DFT results

WTaSe3Te (space group P3m1), bismuth incorporated on the tantalum sublattice (BiTa) (next to 3 Se and 3 Te), 1/8 substitution
functional: r2SCAN+SOC
remark: doubtful: the cells may differ in a second way, such as a distortion that only some of them made, so their differences needn't come from the stated change
electronic DOS in a window of about ±0.4 eV centered on the Fermi energy: 0.310 states/eV per atom

Au2LaGe2 (space group I4/mmm), neutral gold-site vacancy (VAu), 25-atom supercell
functional: r²SCAN
electronic DOS in a window of about ±0.4 eV centered on the Fermi energy: 0.311 states/eV per atom